DFT results

According to transition-state theory on PBEsol, a single ruthenium adatom on Cu(100) whose surface layer is a quarter Co (remark: not checked against measurements; a lower route may have been missed; the added element's arrangement is assumed; the prefactor is assumed, and may be tenfold off) has a site-exchange rate per path with a top-layer atom, 25 °C of 360 s⁻¹, a site-exchange rate per path with a top-layer atom, 100 °C of 38000 s⁻¹, a site-exchange rate per path with a top-layer atom, 250 °C of 7.7e+06 s⁻¹ and a site-exchange rate per path with a top-layer atom, 400 °C of 1.5e+08 s⁻¹.